Computed values

Formula  System  Theory  Remark  Result
gaseous WF2Cl2  name: dichlorodifluorotungsten  ωB97M-V//ωB97X-D3(BJ)  not checked against measurements; spin-contaminated  vertical detachment energy (VDE) of the anion 2.96 eV
gaseous BMe3(PH3)  name: trimethyl(phosphine)boron  ωB97M-V//ωB97X-D3(BJ)  not checked against measurements; the ion is at best metastable  VDE of the anion (dissociated into weakly bound fragments) 2.14 eV
gaseous AsI2  name: arsenic diiodide  CCSD(T)//ωB97X-D3(BJ)  not checked against measurements; a ground state's spin is unsure; probably a little low, as the bonds to iodine come out too short  vertical detachment energy (VDE) of the anion 2.10 eV
gaseous CoO2  name: cobalt dioxide  r2SCAN-D4//ωB97X-D3(BJ)  not checked against measurements; the double hybrid and the other functionals disagree; lacks the spin-orbit correction  vertical detachment energy (VDE) of the anion 3.14 eV
gaseous HfEtCl  name: chloro(ethyl)hafnium  CCSD(T)//ωB97X-D3(BJ)  not checked against measurements; spin-contaminated  vertical detachment energy (VDE) of the anion 0.94 eV
gaseous CF2ClBr  name: bromochlorodifluoromethane  CCSD(T)//ωB97X-D3(BJ)  not checked against measurements; spin-contaminated  vertical detachment energy (VDE) of the anion 2.86 eV
gaseous GaMe(OH2)  name: aqua(methyl)gallium  B2GP-PLYP-D3(BJ)//ωB97X-D3(BJ)  not checked against measurements; more diffuse functions might bind the anion more; the ion is at best metastable  VDE of the anion (dissociated into weakly bound fragments) 0.23 eV
gaseous Fe(acac)  name: (acetylacetonato)iron  PBE0-D3(BJ)//ωB97X-D3(BJ)  not checked against measurements  vertical detachment energy (VDE) of the anion 0.65 eV
gaseous ZnEt2(NHMe2)  name: (dimethylamine)diethylzinc  ωB97M-V//ωB97X-D3(BJ)  not checked against measurements; the ion is at best metastable  VDE of the anion (dissociated into weakly bound fragments) 0.21 eV
gaseous ZrF  name: zirconium monofluoride  r2SCAN-D4//ωB97X-D3(BJ)  not checked against measurements  vertical detachment energy (VDE) of the anion 0.93 eV
gaseous SiH2(PMe3)  name: dihydrido(trimethylphosphine)silicon  CCSD(T)//ωB97X-D3(BJ)  not checked against measurements; the ion is at best metastable  VDE of the anion (dissociated into weakly bound fragments) 1.28 eV
gaseous InH(NMe3)  name: hydrido(trimethylamine)indium  ωB97M-V//ωB97X-D3(BJ)  not checked against measurements; the ion is at best metastable  VDE of the anion (dissociated into weakly bound fragments) 0.32 eV
gaseous ScH  name: scandium monohydride  r2SCAN-D4//ωB97X-D3(BJ)  not checked against measurements  vertical detachment energy (VDE) of the anion 0.73 eV
gaseous RuHF3  name: trifluorohydridoruthenium  CCSD(T)//ωB97X-D3(BJ)  not checked against measurements  vertical detachment energy (VDE) of the anion 4.09 eV
gaseous Pt(MeCp)  name: (methylcyclopentadienyl)platinum  r2SCAN-D4//ωB97X-D3(BJ)  not checked against measurements; includes a large, rough spin-orbit shift  VDE of the anion after isomerisation 1.69 eV
gaseous CoOBr2  name: dibromooxocobalt  ωB97M-V//ωB97X-D3(BJ)  not checked against measurements; the double hybrid and the other functionals disagree; spin-contaminated; not a one-electron transition, so may not be a spectrum's first strong band  vertical detachment energy (VDE) of the anion 5.25 eV
gaseous WCpH2  name: (cyclopentadienyl)dihydridotungsten  CCSD(T)//ωB97X-D3(BJ)  not checked against measurements  vertical detachment energy (VDE) of the anion 1.19 eV
gaseous CHFClI  name: chlorofluoroiodomethane  ωB97M-V//ωB97X-D3(BJ)  not checked against measurements; spin-contaminated; not a one-electron transition, so may not be a spectrum's first strong band  VDE of the anion (dissociated into weakly bound fragments) 3.36 eV
gaseous RhH2Cl  name: chlorodihydridorhodium  B2GP-PLYP-D3(BJ)//ωB97X-D3(BJ)  not checked against measurements  vertical detachment energy (VDE) of the anion 3.29 eV
gaseous (SiF3)2O  name: hexafluorodisiloxane  CCSD(T)//ωB97X-D3(BJ)  not checked against measurements; the ion is at best metastable  vertical detachment energy (VDE) of the anion 2.77 eV
gaseous BH2(OH2)  name: aquadihydridoboron  r2SCAN-D4//ωB97X-D3(BJ)  not checked against measurements  VDE of the anion (dissociated into weakly bound fragments) 2.40 eV
gaseous Al(OH2)  name: aquaaluminium  PBE0-D3(BJ)//ωB97X-D3(BJ)  not checked against measurements  VDE of the anion after isomerisation 1.23 eV
gaseous IrOCl  name: chlorooxoiridium  CCSD(T)//ωB97X-D3(BJ)  not checked against measurements; a ground state's spin is unsure  vertical detachment energy (VDE) of the anion 2.69 eV
gaseous CF2  name: difluorocarbene  CCSD(T)//ωB97X-D3(BJ)  not checked against measurements  vertical detachment energy (VDE) of the anion 0.72 eV
gaseous Fe(O2CH)  name: (formato)iron  PBE0-D3(BJ)//ωB97X-D3(BJ)  not checked against measurements  vertical detachment energy (VDE) of the anion 1.31 eV
gaseous ReO2Br  name: bromodioxorhenium  ωB97M-V//ωB97X-D3(BJ)  not checked against measurements; spin-contaminated  vertical detachment energy (VDE) of the anion 2.80 eV
gaseous ZnEt2(NCMe)  name: (acetonitrile)diethylzinc  PBE0-D3(BJ)//ωB97X-D3(BJ)  not checked against measurements; the ion is at best metastable  vertical detachment energy (VDE) of the anion 1.51 eV
gaseous As(NMe2)  name: (dimethylamido)arsenic  ωB97M-V//ωB97X-D3(BJ)  not checked against measurements  vertical detachment energy (VDE) of the anion 0.88 eV
gaseous Sb(NMe2)  name: (dimethylamido)antimony  B2GP-PLYP-D3(BJ)//ωB97X-D3(BJ)  not checked against measurements  vertical detachment energy (VDE) of the anion 0.99 eV